DFT results

When Co3Pd2 (space group C2/m, #12) is calculated with PBEsol, the volume is 12 Å³ per atom.